Relaxed structures from a DFT study of SiH(NMe2)3 adsorbed on fluorinated bixbyite Y2O3(111), with 3.1 bridging F per nm²

They can include metastable forms and reference structures, such as a clean host or a free molecule. Learned potentials proposed many of the starting structures, and made any amorphous part.

A slab (C6F12H19N3O66SiY48), relaxed in r2SCAN+rVV10 with the first 43 atoms held:
155
Lattice="14.9658 0 0 -7.4829 12.9608 0 0 0 30" pbc="T T F"
F 4.047 0.017 5.001
F 12.923 3.493 5
F 5.474 9.456 5.006
F 0.049 6.609 5.212
F -1.782 9.61 5.212
F 1.732 9.696 5.212
O 3.622 6.319 5.573
O -3.82 6.661 5.574
O 0.197 12.935 5.573
O 10.936 0.109 5.799
O 9.258 3.16 5.781
O 2.113 3.43 5.799
O 5.593 3.358 5.781
O 7.597 6.435 5.781
O 9.4 9.412 5.8
Y -1.974 5.538 6.064
Y 3.67 8.479 6.064
Y -1.698 11.896 6.064
Y 3.773 2.04 6.223
Y 7.346 2.067 6.154
Y 11.31 2.242 6.223
Y 9.499 5.325 6.154
Y 5.602 5.561 6.154
Y 7.366 8.671 6.223
Y 0 8.637 6.348
Y 1.764 5.469 6.401
Y -3.626 8.694 6.401
Y 1.86 11.75 6.401
Y 0.272 2.369 6.498
Y -5.563 11.536 6.499
Y 5.291 12.004 6.497
O 1.866 0.789 6.745
O 13.347 1.215 6.743
O 7.237 10.947 6.746
O 5.519 0.789 7.097
O 11.52 4.381 7.097
O -0.263 4.499 7.071
O 5.409 7.783 7.095
O 3.713 10.479 7.072
O -3.451 10.934 7.072
O -1.658 7.551 7.281
O 1.77 7.746 7.28
O -0.112 10.617 7.281
O 7.568 2.33 8.301
O 5.674 5.225 8.31
O 9.157 5.401 8.296
O 11.034 1.951 8.452
O 3.648 2.419 8.468
O 7.752 8.585 8.456
O 2.04 5.144 8.623
O -4.035 8.618 8.613
O 2.005 12.157 8.608
O 0.25 2.133 8.725
O -5.748 11.672 8.725
O 5.502 12.102 8.713
Y 2.116 0.944 9.114
Y 13.09 1.366 9.086
Y 7.231 10.655 9.095
Y 5.636 1.349 9.195
Y 10.982 4.216 9.181
Y 5.811 7.402 9.189
Y 0.013 4.314 9.307
Y -3.737 10.78 9.282
Y 3.738 10.81 9.295
Y 9.145 1.237 9.443
Y 7.461 4.319 9.365
Y 9.326 7.305 9.442
Y 3.961 4.4 9.505
Y 1.868 7.28 9.503
Y -2.107 7.684 9.513
Y 0.249 10.951 9.495
O -0.238 6.476 9.885
O 1.987 9.52 9.858
O -1.734 9.918 9.873
O 4.028 0.002 9.986
O 12.934 3.487 9.973
O 5.472 9.457 9.996
O 7.214 0.065 10.152
O 11.307 6.216 10.17
O 3.917 6.656 10.196
O 5.772 3.225 10.419
O 9.274 3.407 10.367
O 7.39 6.347 10.352
O 13.175 0.874 11.304
O 7.602 10.992 11.319
O 1.711 1.117 11.403
O 9.561 0.86 11.527
O 0.259 4.108 11.534
O 9.443 7.861 11.53
O -4.027 10.644 11.524
O 3.762 11.129 11.522
O 3.418 4.172 11.613
O 1.625 7.49 11.783
O -1.848 7.837 11.848
O 0.237 10.663 11.829
Y -0.219 6.246 12.134
Y 2.182 9.625 12.091
Y -1.902 10.039 12.088
Y -0.009 0.017 12.239
Y -1.793 3.174 12.177
Y 5.614 9.861 12.201
Y -3.895 12.811 12.152
Y 3.615 6.413 12.403
Y -3.758 6.61 12.402
Y 0.117 12.949 12.377
Y 11.302 0.162 12.545
Y 9.354 3.079 12.513
Y 7.646 6.604 12.498
Y 5.45 3.42 12.639
Y 9.165 9.712 12.555
Y 1.88 3.177 12.735
O -1.921 12.182 12.746
O 7.354 2.217 12.845
O -2.098 5.215 12.807
O 5.714 5.564 12.792
O 4.012 8.54 12.82
O 9.383 5.289 12.884
O 11.341 2.316 13.057
O 7.281 8.696 13.064
O 3.841 1.738 13.4
F -0.171 2.028 13.354
F 5.754 11.909 13.393
F -5.726 11.959 13.387
F 1.626 5.42 13.454
F -4.025 8.647 13.607
F 2.002 12.114 13.589
H 3.622 3.896 14.138
H -3.17 12.357 14.657
Si 3.82 2.389 14.942
H 1.479 0.701 15.256
N 2.063 2.735 15.298
N 5.376 3.218 15.336
H 4.596 5.172 15.442
H 6.499 1.447 15.539
H 7.438 2.946 15.602
H 6.347 5.074 15.615
H 0.206 1.843 15.72
H 2.327 4.784 15.709
C -3.446 12.545 15.695
C 1.27 1.614 15.817
C 6.499 2.471 15.905
H 0.672 4.206 15.91
C 5.403 4.578 15.867
H -4.415 12.061 15.911
N 4.06 0.989 15.99
C 1.726 3.944 16.053
H -2.688 12.016 16.296
H 1.482 1.415 16.872
H 6.468 2.454 17.002
H 5.309 4.582 16.963
H 1.889 3.802 17.131
C 4.077 1.234 17.412
H 4.058 2.308 17.625
H 3.215 0.783 17.93
H 4.98 0.821 17.886

A slab (C6F12H19N3O66SiY48), relaxed in r2SCAN+rVV10 with the first 43 atoms held:
155
Lattice="14.9658 0 0 -7.4829 12.9608 0 0 0 30" pbc="T T F"
F 4.047 0.017 5.001
F 12.923 3.493 5
F 5.474 9.456 5.006
F 0.049 6.609 5.212
F -1.782 9.61 5.212
F 1.732 9.696 5.212
O 3.622 6.319 5.573
O -3.82 6.661 5.574
O 0.197 12.935 5.573
O 10.936 0.109 5.799
O 9.258 3.16 5.781
O 2.113 3.43 5.799
O 5.593 3.358 5.781
O 7.597 6.435 5.781
O 9.4 9.412 5.8
Y -1.974 5.538 6.064
Y 3.67 8.479 6.064
Y -1.698 11.896 6.064
Y 3.773 2.04 6.223
Y 7.346 2.067 6.154
Y 11.31 2.242 6.223
Y 9.499 5.325 6.154
Y 5.602 5.561 6.154
Y 7.366 8.671 6.223
Y 0 8.637 6.348
Y 1.764 5.469 6.401
Y -3.626 8.694 6.401
Y 1.86 11.75 6.401
Y 0.272 2.369 6.498
Y -5.563 11.536 6.499
Y 5.291 12.004 6.497
O 1.866 0.789 6.745
O 13.347 1.215 6.743
O 7.237 10.947 6.746
O 5.519 0.789 7.097
O 11.52 4.381 7.097
O -0.263 4.499 7.071
O 5.409 7.783 7.095
O 3.713 10.479 7.072
O -3.451 10.934 7.072
O -1.658 7.551 7.281
O 1.77 7.746 7.28
O -0.112 10.617 7.281
O 7.582 2.318 8.293
O 5.705 5.231 8.292
O 9.163 5.397 8.29
O 11.049 1.95 8.453
O 3.652 2.413 8.454
O 7.745 8.59 8.452
O 2.027 5.142 8.617
O -4.042 8.632 8.615
O 2.011 12.143 8.615
O 0.255 2.15 8.723
O -5.746 11.661 8.727
O 5.492 12.099 8.721
Y 2.117 0.927 9.093
Y 13.104 1.363 9.088
Y 7.229 10.659 9.096
Y 5.639 1.326 9.185
Y 10.998 4.217 9.184
Y 5.812 7.409 9.184
Y 0.002 4.335 9.32
Y 7.484 4.316 9.343
Y -3.727 10.785 9.322
Y 3.728 10.794 9.305
Y 9.157 1.232 9.431
Y 3.976 4.413 9.431
Y 9.315 7.309 9.42
Y 1.858 7.249 9.514
Y -2.127 7.72 9.515
Y 0.251 10.944 9.508
O -0.275 6.504 9.899
O 1.975 9.474 9.878
O -1.716 9.933 9.899
O 4.026 0.002 9.991
O 12.952 3.477 9.985
O 5.47 9.463 9.999
O 11.289 6.226 10.143
O 7.229 0.067 10.154
O 3.928 6.672 10.157
O 5.798 3.212 10.365
O 9.285 3.408 10.365
O 7.37 6.329 10.359
O 13.203 0.88 11.321
O 1.65 1.087 11.328
O 7.591 10.987 11.328
O 9.586 0.873 11.511
O 3.451 4.219 11.501
O 9.408 7.864 11.493
O 3.723 11.105 11.549
O 0.279 4.189 11.584
O -3.997 10.626 11.582
O 1.627 7.354 11.845
O -1.937 7.867 11.869
O 0.288 10.694 11.852
Y 2.175 9.532 12.096
Y -1.744 3.151 12.181
Y -0.343 6.316 12.16
Y 5.6 9.855 12.202
Y -1.855 10.086 12.18
Y -3.872 12.892 12.189
Y -7.482 12.959 12.26
Y 7.636 0.003 12.375
Y 3.673 6.356 12.393
Y 11.133 6.598 12.363
Y 11.316 0.165 12.542
Y 1.99 3.082 12.549
Y 9.384 3.075 12.513
Y 5.464 3.297 12.512
Y 7.608 6.577 12.506
Y 9.144 9.707 12.534
O -2.178 5.178 12.725
O 4.021 8.51 12.818
O -1.906 12.244 12.762
O 7.387 2.209 12.886
O 9.356 5.28 12.88
O 5.713 5.462 12.872
O 3.817 1.948 13.064
O 11.375 2.316 13.066
O 7.253 8.675 13.053
F -0.045 2.029 13.412
F 5.744 11.899 13.403
F -5.705 11.982 13.41
F 2.314 5.027 13.731
F -4.29 8.497 13.721
F 2.046 12.301 13.691
H 1.022 8.737 14.147
H 0.613 11.088 14.701
H -2.801 7.465 14.821
H -0.93 11.964 14.84
N -1.147 9.876 14.893
H -0.248 4.94 15.036
H -2.43 5.74 14.974
N -0.747 6.981 14.973
Si -0.025 8.548 15.185
C -0.36 11.101 15.194
H 1.127 6.023 15.285
C -2.156 6.741 15.314
H -3.108 9.212 15.422
H -2.87 10.954 15.39
C 0.072 5.878 15.505
C -2.405 10.001 15.66
H 2.603 9.418 15.76
H -0.194 11.205 16.273
H -2.334 6.807 16.396
H -0.056 5.767 16.589
N 0.861 8.64 16.637
C 2.167 9.26 16.748
H -2.218 10.025 16.742
H 2.849 8.614 17.312
H 2.119 10.232 17.257
H -0.718 7.849 17.776
C 0.258 8.319 17.916
H 0.888 7.62 18.482
H 0.112 9.214 18.536

A slab (C6F12H19N3O66SiY48), relaxed in r2SCAN+rVV10 with the first 43 atoms held:
155
Lattice="14.9658 0 0 -7.4829 12.9608 0 0 0 30" pbc="T T F"
F 4.047 0.017 5.001
F 12.923 3.493 5
F 5.474 9.456 5.006
F 0.049 6.609 5.212
F -1.782 9.61 5.212
F 1.732 9.696 5.212
O 3.622 6.319 5.573
O -3.82 6.661 5.574
O 0.197 12.935 5.573
O 10.936 0.109 5.799
O 9.258 3.16 5.781
O 2.113 3.43 5.799
O 5.593 3.358 5.781
O 7.597 6.435 5.781
O 9.4 9.412 5.8
Y -1.974 5.538 6.064
Y 3.67 8.479 6.064
Y -1.698 11.896 6.064
Y 3.773 2.04 6.223
Y 7.346 2.067 6.154
Y 11.31 2.242 6.223
Y 9.499 5.325 6.154
Y 5.602 5.561 6.154
Y 7.366 8.671 6.223
Y 0 8.637 6.348
Y 1.764 5.469 6.401
Y -3.626 8.694 6.401
Y 1.86 11.75 6.401
Y 0.272 2.369 6.498
Y -5.563 11.536 6.499
Y 5.291 12.004 6.497
O 1.866 0.789 6.745
O 13.347 1.215 6.743
O 7.237 10.947 6.746
O 5.519 0.789 7.097
O 11.52 4.381 7.097
O -0.263 4.499 7.071
O 5.409 7.783 7.095
O 3.713 10.479 7.072
O -3.451 10.934 7.072
O -1.658 7.551 7.281
O 1.77 7.746 7.28
O -0.112 10.617 7.281
O 7.582 2.322 8.291
O 5.715 5.236 8.289
O 9.169 5.406 8.294
O 11.052 1.954 8.455
O 3.652 2.409 8.451
O 7.749 8.591 8.457
O 2.03 5.142 8.611
O -4.041 8.625 8.613
O 2.014 12.14 8.618
O 0.256 2.15 8.725
O -5.75 11.663 8.721
O 5.487 12.1 8.727
Y 2.119 0.926 9.093
Y 13.104 1.365 9.092
Y 7.226 10.66 9.098
Y 5.639 1.327 9.183
Y 10.999 4.219 9.186
Y 5.814 7.41 9.185
Y 0.01 4.337 9.319
Y 7.487 4.32 9.343
Y -3.742 10.788 9.299
Y 3.722 10.786 9.326
Y 9.156 1.234 9.425
Y 3.979 4.413 9.416
Y 9.318 7.311 9.435
Y 1.868 7.255 9.517
Y -2.121 7.703 9.503
Y 0.273 10.94 9.51
O -0.26 6.506 9.883
O 1.975 9.467 9.9
O -1.72 9.936 9.87
O -2.012 3.485 9.994
O 5.47 9.467 10
O -3.45 12.958 9.992
O 7.222 0.062 10.152
O 11.298 6.226 10.158
O 3.934 6.662 10.153
O 5.802 3.216 10.355
O 9.286 3.412 10.363
O 7.375 6.334 10.364
O 13.199 0.882 11.326
O 1.65 1.06 11.323
O 7.596 10.978 11.332
O 9.585 0.872 11.495
O 3.447 4.205 11.476
O 9.417 7.86 11.518
O -4.01 10.624 11.542
O 0.283 4.188 11.588
O 3.703 11.094 11.593
O 0.28 10.686 11.848
O 1.641 7.333 11.871
O -1.908 7.87 11.855
Y -1.879 10.083 12.073
Y -1.747 3.165 12.191
Y -0.324 6.308 12.164
Y 2.16 9.501 12.175
Y 5.606 9.851 12.202
Y -3.861 12.873 12.196
Y 7.479 12.949 12.261
Y 7.615 0.007 12.377
Y 3.683 6.331 12.392
Y -3.817 6.612 12.385
Y 11.306 0.18 12.537
Y 1.997 3.047 12.524
Y 9.378 3.079 12.51
Y 5.461 3.296 12.502
Y 7.612 6.579 12.513
Y 9.163 9.705 12.556
O -2.17 5.196 12.784
O 4.058 8.475 12.786
O -1.904 12.186 12.805
O 7.377 2.212 12.865
O 9.363 5.286 12.884
O 5.72 5.455 12.871
O 3.832 1.926 13.036
O 11.371 2.329 13.057
O 7.27 8.681 13.073
F -0.044 2.023 13.404
F 5.739 11.899 13.41
F -5.698 11.976 13.406
F -4.149 8.563 13.688
F 1.98 12.467 13.737
F 2.42 4.879 13.77
H -1.742 8.242 14.621
H -0.666 9.894 14.742
N -0.17 6.801 14.806
H 2.462 6.973 14.763
N 1.373 9.304 14.845
H 0.513 11.214 14.762
H -0.884 4.82 14.889
H 2.81 10.848 14.926
H -2.244 6.599 14.971
H 3.473 9.208 15.137
H 0.869 4.982 15.184
C -1.485 7.353 15.192
C 0.277 10.232 15.168
C -0.11 5.423 15.372
Si 1.299 7.625 15.364
C 2.641 9.87 15.382
H 0.134 10.349 16.249
H -1.547 7.582 16.263
H -0.3 5.432 16.452
H 2.59 10.003 16.469
H 3.086 6.048 16.775
N 1.541 7.443 17.048
C 2.493 6.484 17.579
H -0.002 8.74 17.653
H 1.984 5.665 18.107
C 0.713 8.035 18.078
H 3.178 6.965 18.288
H 0.143 7.274 18.629
H 1.323 8.581 18.81

A slab (C6F12H19N3O66SiY48), relaxed in r2SCAN+rVV10 with the first 43 atoms held:
155
Lattice="14.9658 0 0 -7.4829 12.9608 0 0 0 30" pbc="T T F"
F 4.047 0.017 5.001
F 12.923 3.493 5
F 5.474 9.456 5.006
F 0.049 6.609 5.212
F -1.782 9.61 5.212
F 1.732 9.696 5.212
O 3.622 6.319 5.573
O -3.82 6.661 5.574
O 0.197 12.935 5.573
O 10.936 0.109 5.799
O 9.258 3.16 5.781
O 2.113 3.43 5.799
O 5.593 3.358 5.781
O 7.597 6.435 5.781
O 9.4 9.412 5.8
Y -1.974 5.538 6.064
Y 3.67 8.479 6.064
Y -1.698 11.896 6.064
Y 3.773 2.04 6.223
Y 7.346 2.067 6.154
Y 11.31 2.242 6.223
Y 9.499 5.325 6.154
Y 5.602 5.561 6.154
Y 7.366 8.671 6.223
Y 0 8.637 6.348
Y 1.764 5.469 6.401
Y -3.626 8.694 6.401
Y 1.86 11.75 6.401
Y 0.272 2.369 6.498
Y -5.563 11.536 6.499
Y 5.291 12.004 6.497
O 1.866 0.789 6.745
O 13.347 1.215 6.743
O 7.237 10.947 6.746
O 5.519 0.789 7.097
O 11.52 4.381 7.097
O -0.263 4.499 7.071
O 5.409 7.783 7.095
O 3.713 10.479 7.072
O -3.451 10.934 7.072
O -1.658 7.551 7.281
O 1.77 7.746 7.28
O -0.112 10.617 7.281
O 7.568 2.33 8.301
O 5.674 5.224 8.31
O 9.157 5.4 8.296
O 11.034 1.951 8.452
O 3.648 2.419 8.468
O 7.753 8.584 8.456
O 2.041 5.144 8.623
O -4.034 8.617 8.613
O 2.005 12.156 8.608
O 0.25 2.133 8.725
O -5.748 11.672 8.725
O 5.502 12.102 8.713
Y 2.116 0.944 9.113
Y 13.09 1.366 9.086
Y 7.231 10.655 9.095
Y 5.637 1.349 9.195
Y 10.983 4.216 9.181
Y 5.811 7.402 9.189
Y 0.013 4.314 9.307
Y -3.737 10.78 9.282
Y 3.738 10.81 9.295
Y 9.145 1.237 9.443
Y 7.461 4.318 9.366
Y 9.326 7.305 9.442
Y 3.962 4.399 9.506
Y 1.869 7.28 9.503
Y -2.106 7.684 9.513
Y 0.249 10.95 9.495
O -0.237 6.475 9.886
O 1.987 9.519 9.858
O -1.734 9.918 9.873
O 4.028 0.001 9.984
O 12.935 3.487 9.973
O 5.473 9.457 9.996
O 7.215 0.064 10.151
O 11.308 6.216 10.171
O 3.918 6.656 10.196
O 5.773 3.224 10.419
O 9.274 3.407 10.366
O 7.39 6.347 10.352
O 13.175 0.874 11.304
O 7.603 10.991 11.319
O 1.71 1.116 11.402
O 9.563 0.86 11.526
O 0.261 4.108 11.535
O 9.443 7.86 11.531
O -4.027 10.643 11.523
O 3.762 11.129 11.522
O 3.419 4.171 11.615
O 1.626 7.489 11.783
O -1.847 7.837 11.848
O 0.237 10.662 11.829
Y -0.217 6.245 12.134
Y 2.183 9.625 12.091
Y -1.902 10.039 12.088
Y -3.896 12.81 12.15
Y -0.009 0.016 12.238
Y -1.792 3.173 12.177
Y 5.615 9.86 12.201
Y 3.617 6.413 12.403
Y -3.757 6.61 12.402
Y 0.118 12.948 12.376
Y 11.303 0.161 12.545
Y 9.355 3.079 12.512
Y 7.647 6.603 12.498
Y 5.452 3.417 12.642
Y 9.165 9.712 12.555
Y 1.882 3.177 12.736
O -1.921 12.184 12.742
O 7.356 2.216 12.843
O -2.096 5.215 12.807
O 5.716 5.562 12.793
O 4.013 8.54 12.82
O 9.384 5.289 12.884
O 11.343 2.315 13.057
O 7.281 8.695 13.064
O 3.835 1.735 13.4
F -0.168 2.027 13.355
F 5.754 11.909 13.392
F -5.728 11.96 13.386
F 1.63 5.418 13.455
F -4.022 8.649 13.606
F 2.003 12.113 13.589
H 3.642 3.893 14.143
H -3.169 12.346 14.65
Si 3.822 2.38 14.943
H 1.462 0.727 15.282
N 2.073 2.752 15.307
N 5.393 3.181 15.335
H 4.659 5.152 15.447
H 6.483 1.386 15.522
H 7.45 2.866 15.596
H 6.408 5.011 15.626
H 0.202 1.89 15.728
H 2.37 4.798 15.709
C -3.459 12.53 15.686
C 1.262 1.647 15.833
C 6.502 2.407 15.896
H 0.708 4.247 15.922
C 5.45 4.537 15.872
H -4.43 12.043 15.887
N 4.039 0.972 15.986
C 1.759 3.969 16.059
H -2.708 12.001 16.294
H 1.466 1.456 16.892
H 6.471 2.382 16.993
H 5.353 4.54 16.968
H 1.926 3.828 17.137
C 4.053 1.213 17.409
H 4.036 2.286 17.626
H 3.189 0.763 17.925
H 4.955 0.796 17.884

A slab (C6F12H19N3O66SiY48), relaxed in r2SCAN+rVV10 with the first 43 atoms held:
155
Lattice="14.9658 0 0 -7.4829 12.9608 0 0 0 30" pbc="T T F"
F 4.047 0.017 5.001
F 12.923 3.493 5
F 5.474 9.456 5.006
F 0.049 6.609 5.212
F -1.782 9.61 5.212
F 1.732 9.696 5.212
O 3.622 6.319 5.573
O -3.82 6.661 5.574
O 0.197 12.935 5.573
O 10.936 0.109 5.799
O 9.258 3.16 5.781
O 2.113 3.43 5.799
O 5.593 3.358 5.781
O 7.597 6.435 5.781
O 9.4 9.412 5.8
Y -1.974 5.538 6.064
Y 3.67 8.479 6.064
Y -1.698 11.896 6.064
Y 3.773 2.04 6.223
Y 7.346 2.067 6.154
Y 11.31 2.242 6.223
Y 9.499 5.325 6.154
Y 5.602 5.561 6.154
Y 7.366 8.671 6.223
Y 0 8.637 6.348
Y 1.764 5.469 6.401
Y -3.626 8.694 6.401
Y 1.86 11.75 6.401
Y 0.272 2.369 6.498
Y -5.563 11.536 6.499
Y 5.291 12.004 6.497
O 1.866 0.789 6.745
O 13.347 1.215 6.743
O 7.237 10.947 6.746
O 5.519 0.789 7.097
O 11.52 4.381 7.097
O -0.263 4.499 7.071
O 5.409 7.783 7.095
O 3.713 10.479 7.072
O -3.451 10.934 7.072
O -1.658 7.551 7.281
O 1.77 7.746 7.28
O -0.112 10.617 7.281
O 7.577 2.323 8.291
O 5.701 5.231 8.292
O 9.162 5.401 8.292
O 11.051 1.953 8.452
O 3.65 2.412 8.454
O 7.749 8.588 8.453
O 2.029 5.143 8.614
O -4.04 8.63 8.618
O 2.015 12.142 8.615
O 0.252 2.149 8.721
O -5.744 11.66 8.724
O 5.491 12.103 8.726
Y 2.115 0.925 9.089
Y 13.101 1.366 9.095
Y 7.231 10.66 9.092
Y 5.639 1.324 9.184
Y 10.995 4.219 9.185
Y 5.814 7.411 9.184
Y 0.003 4.329 9.305
Y 7.481 4.318 9.343
Y -3.727 10.786 9.322
Y 3.723 10.792 9.321
Y 9.157 1.234 9.42
Y 3.974 4.41 9.431
Y 9.319 7.308 9.43
Y 1.871 7.267 9.508
Y -2.131 7.722 9.514
Y 0.269 10.938 9.515
O -0.264 6.508 9.877
O 1.98 9.476 9.897
O -1.71 9.941 9.9
O 4.022 0.001 9.987
O 12.945 3.487 9.998
O 5.474 9.47 9.989
O 7.232 0.067 10.144
O 11.299 6.219 10.157
O 3.929 6.662 10.152
O 5.793 3.212 10.365
O 9.28 3.409 10.359
O 7.367 6.33 10.364
O 13.205 0.888 11.327
O 1.647 1.082 11.322
O 7.602 10.984 11.327
O 9.591 0.877 11.493
O 0.275 4.178 11.548
O 3.448 4.218 11.511
O 9.413 7.858 11.5
O -3.99 10.619 11.585
O 3.72 11.106 11.582
O -1.924 7.869 11.847
O 1.637 7.36 11.852
O 0.303 10.701 11.87
Y -0.313 6.305 12.097
Y -1.746 3.179 12.201
Y 2.184 9.519 12.178
Y 5.622 9.864 12.187
Y -1.837 10.094 12.162
Y -3.878 12.89 12.184
Y 7.483 12.957 12.259
Y 7.633 0.016 12.364
Y 3.669 6.342 12.374
Y 11.153 6.596 12.393
Y 11.319 0.184 12.534
Y 1.97 3.073 12.542
Y 9.377 3.079 12.507
Y 5.456 3.292 12.513
Y 7.608 6.577 12.512
Y 9.161 9.692 12.55
O -1.907 12.251 12.731
O -2.123 5.218 12.816
O 4.079 8.484 12.755
O 7.379 2.213 12.88
O 9.358 5.278 12.871
O 5.705 5.455 12.886
O 3.804 1.947 13.067
O 11.371 2.338 13.053
O 7.265 8.677 13.064
F -0.048 2.032 13.403
F 5.749 11.906 13.409
F -5.701 11.98 13.412
F 2.146 5.034 13.69
F -4.285 8.438 13.732
F 2.022 12.429 13.723
H -0.392 7.677 14.165
H 1.862 6.882 14.71
H 3.385 7.796 14.841
H 0.387 11.64 14.824
N 1.672 9.011 14.894
N -1.043 10.089 14.975
H -3.067 10.655 15.036
H -1.296 12.165 14.974
C 2.354 7.725 15.197
Si -0.035 8.69 15.193
H -2.798 8.927 15.286
C -0.56 11.435 15.316
H 3.459 9.981 15.39
H 2.061 11.047 15.413
C -2.406 9.917 15.507
C 2.4 10.048 15.657
H -0.554 5.976 15.791
H 2.364 7.532 16.278
H -0.418 11.558 16.399
H -2.442 10.083 16.59
N -0.385 7.884 16.653
H 2.325 9.879 16.74
C -0.481 6.443 16.775
H 0.391 6.016 17.29
H -1.377 6.165 17.341
H -0.287 9.654 17.781
C -0.363 8.575 17.927
H 0.489 8.261 18.547
H -1.279 8.378 18.497
